Simulation summary

wurtzite MgTe (space group P63mc), +5.4% shear strain between [1-100] and [11-20] by PET-OMat-S (machine-learned potential) → energy difference ΔE with respect to the unstrained lattice 3.586 meV per atom, stress in shear 0.638 GPa
TiCoSi (space group P-62m), +0.75% shear strain between [11-20] and [0001] by PET-OMat-S (machine-learned potential) → energy difference ΔE with respect to the unstrained lattice 0.271 meV per atom, stress in shear 0.901 GPa
rhombohedral AlMo4TiW2 (space group R3m), +2% [0001] uniaxial strain, lateral dimensions fixed by EAM (force field) → energy difference ΔE with respect to the unstrained lattice 6.477 meV per atom, uniaxial tensile stress (negative in compression) 6.268 GPa
monoclinic Hf2P4Pd4Ti (space group Pm), -0.75% uniaxial deformation along [001] by GAM → energy difference ΔE with respect to the unstrained lattice 0.803 meV per atom, uniaxial tensile stress (negative in compression) -1.877 GPa
orthorhombic Se (space group C2221), +1% uniaxial deformation along [100] by PET-OMat-S+D3(BJ) (machine-learned potential) (remark: doubtful: it relaxed to a cell whose proportions differ from the given one's by over 8%) → energy difference ΔE with respect to the unstrained lattice 0.666 meV per atom, uniaxial tensile stress (negative in compression) 0.655 GPa
orthorhombic AuCaGa (space group Pnma), under +1.8% shear between [001] and [100] by MACE-MPA-0 (machine-learned potential) → energy difference ΔE with respect to the unstrained lattice 0.421 meV per atom, stress in shear 0.343 GPa
BaCu2SnGe (space group I4mm), +2.4% biaxial strain in the (001) plane by MACE-MPA-0 (machine-learned potential) → energy difference ΔE with respect to the unstrained lattice 6.278 meV per atom, half-trace of the in-plane stress tensor (compression negative) 1.870 GPa
monoclinic Cu7Pd3 (space group C2/m), +2.4% [001] uniaxial strain, lateral dimensions fixed by MACE-MPA-0 (machine-learned potential) → energy difference ΔE with respect to the unstrained lattice 5.099 meV per atom, uniaxial tensile stress (negative in compression) 4.958 GPa
HfTi2Te6 (space group P-31m), +2.4% biaxial strain in the (0001) plane, other dimensions held by rev-vdW-DF2 → energy difference ΔE with respect to the unstrained lattice 8.775 meV per atom, half-trace of the in-plane stress tensor (compression negative) 2.183 GPa
alpha-CO (space group P213), -2.4% uniaxial strain along [001] by r2SCAN+D3(BJ) (remark: doubtful: the cell may not be fully relaxed) → energy difference ΔE with respect to the unstrained lattice 0.446 meV per atom
AgGa2S5Sb, nanosheet, in-plane εxx = εyy = +2% by r2SCAN meta-GGA (remark: doubtful) → energy difference ΔE with respect to the unstrained lattice 4.216 meV per atom
triclinic Ag6Au2Mn (space group P-1), +2% uniaxial deformation along [100] by SevenNet-l3i5 (machine-learned potential) → energy difference ΔE with respect to the unstrained lattice 0.699 meV per atom, uniaxial tensile stress (negative in compression) 0.651 GPa